{"formula": "In2GaP3", "sg": "#119", "xc": "DFT-HSE06", "lattice thermal conductivity along a at 300 K by the Boltzmann equation in HSE06 [W/(m K)]": 52.11, "lattice thermal conductivity along b at 300 K by the Boltzmann equation in HSE06 [W/(m K)]": 52.11, "lattice thermal conductivity along c at 300 K by the Boltzmann equation in HSE06 [W/(m K)]": 37.18, "free path beyond which half of the heat is carried at 300 K by the Boltzmann equation in HSE06 [nm]": 545.6, "mean lattice thermal conductivity with one isotope of each element at 300 K by the Boltzmann equation in HSE06 [W/(m K)]": 48.16, "share of the heat-carrying phonons' scattering that is by four-phonon collisions at 300 K by the Boltzmann equation in HSE06 [%]": 21.9}
{"formula": "Mg3Hg2Se5", "sg": "I-4m2", "xc": "DFT-HSE06", "lattice thermal conductivity along a at 300 K by the Boltzmann equation in HSE06 [W/(m K)]": 2.26, "lattice thermal conductivity along b at 300 K by the Boltzmann equation in HSE06 [W/(m K)]": 2.26, "lattice thermal conductivity along c at 300 K by the Boltzmann equation in HSE06 [W/(m K)]": 1.00, "free path beyond which half of the heat is carried at 300 K by the Boltzmann equation in HSE06 [nm]": 13.9, "mean lattice thermal conductivity with one isotope of each element at 300 K by the Boltzmann equation in HSE06 [W/(m K)]": 1.89, "share of the heat-carrying phonons' scattering that is by four-phonon collisions at 300 K by the Boltzmann equation in HSE06 [%]": 28.0}
{"formula": "Sr3AlAs3", "sg": "#64", "xc": "DFT-HSE06", "lattice thermal conductivity along a at 300 K by the Boltzmann equation in HSE06 [W/(m K)]": 1.50, "lattice thermal conductivity along b at 300 K by the Boltzmann equation in HSE06 [W/(m K)]": 1.49, "lattice thermal conductivity along c at 300 K by the Boltzmann equation in HSE06 [W/(m K)]": 1.87, "free path beyond which half of the heat is carried at 300 K by the Boltzmann equation in HSE06 [nm]": 31.8, "mean lattice thermal conductivity with one isotope of each element at 300 K by the Boltzmann equation in HSE06 [W/(m K)]": 1.62, "share of the heat-carrying phonons' scattering that is by four-phonon collisions at 300 K by the Boltzmann equation in HSE06 [%]": 7.0}
{"formula": "AlVO3", "sg": "#148", "xc": "DFT-HSE06", "remark": "without scattering by spins", "lattice thermal conductivity along a at 300 K by the Boltzmann equation in HSE06 [W/(m K)]": 21.02, "lattice thermal conductivity along b at 300 K by the Boltzmann equation in HSE06 [W/(m K)]": 21.02, "lattice thermal conductivity along c at 300 K by the Boltzmann equation in HSE06 [W/(m K)]": 22.76, "mean lattice thermal conductivity with one isotope of each element at 300 K by the Boltzmann equation in HSE06 [W/(m K)]": 21.62, "lattice thermal conductivity in its best direction at 300 K by the Boltzmann equation in HSE06 [W/(m K)]": 22.76}
{"formula": "Na2CdSnS4", "sg": "#82", "xc": "DFT-HSE06", "lattice thermal conductivity along a at 300 K by the Boltzmann equation in HSE06 [W/(m K)]": 2.37, "lattice thermal conductivity along b at 300 K by the Boltzmann equation in HSE06 [W/(m K)]": 2.37, "lattice thermal conductivity along c at 300 K by the Boltzmann equation in HSE06 [W/(m K)]": 2.52, "free path beyond which half of the heat is carried at 300 K by the Boltzmann equation in HSE06 [nm]": 35.8, "mean lattice thermal conductivity with one isotope of each element at 300 K by the Boltzmann equation in HSE06 [W/(m K)]": 2.43, "share of the heat-carrying phonons' scattering that is by four-phonon collisions at 300 K by the Boltzmann equation in HSE06 [%]": 15.5}
{"formula": "MgCd3Se4", "sg": "#121", "xc": "DFT-HSE06", "lattice thermal conductivity along a at 300 K by the Boltzmann equation in HSE06 [W/(m K)]": 6.11, "lattice thermal conductivity along b at 300 K by the Boltzmann equation in HSE06 [W/(m K)]": 6.11, "lattice thermal conductivity along c at 300 K by the Boltzmann equation in HSE06 [W/(m K)]": 5.86, "free path beyond which half of the heat is carried at 300 K by the Boltzmann equation in HSE06 [nm]": 191.9, "mean lattice thermal conductivity with one isotope of each element at 300 K by the Boltzmann equation in HSE06 [W/(m K)]": 6.13, "share of the heat-carrying phonons' scattering that is by four-phonon collisions at 300 K by the Boltzmann equation in HSE06 [%]": 17.7}
{"formula": "CuAu-I ordered InGaAs2", "sg": "#115", "xc": "DFT-HSE06", "lattice thermal conductivity along a at 300 K by the Boltzmann equation in HSE06 [W/(m K)]": 23.39, "lattice thermal conductivity along b at 300 K by the Boltzmann equation in HSE06 [W/(m K)]": 23.39, "lattice thermal conductivity along c at 300 K by the Boltzmann equation in HSE06 [W/(m K)]": 19.96, "free path beyond which half of the heat is carried at 300 K by the Boltzmann equation in HSE06 [nm]": 239.7, "mean lattice thermal conductivity with one isotope of each element at 300 K by the Boltzmann equation in HSE06 [W/(m K)]": 22.36, "share of the heat-carrying phonons' scattering that is by four-phonon collisions at 300 K by the Boltzmann equation in HSE06 [%]": 10.8, "experimental value": "In0.5Ga0.5As (alloy, F-43m): thermal conductivity 0.05 W/(cm K) (polycrystal, lattice part, minimum of the alloy series)"}
{"formula": "SrCuScS3", "sg": "#63", "xc": "DFT-HSE06", "lattice thermal conductivity along a at 300 K by the Boltzmann equation in HSE06 [W/(m K)]": 3.86, "lattice thermal conductivity along b at 300 K by the Boltzmann equation in HSE06 [W/(m K)]": 1.80, "lattice thermal conductivity along c at 300 K by the Boltzmann equation in HSE06 [W/(m K)]": 1.89, "free path beyond which half of the heat is carried at 300 K by the Boltzmann equation in HSE06 [nm]": 12.4, "mean lattice thermal conductivity with one isotope of each element at 300 K by the Boltzmann equation in HSE06 [W/(m K)]": 2.53, "share of the heat-carrying phonons' scattering that is by four-phonon collisions at 300 K by the Boltzmann equation in HSE06 [%]": 12.4}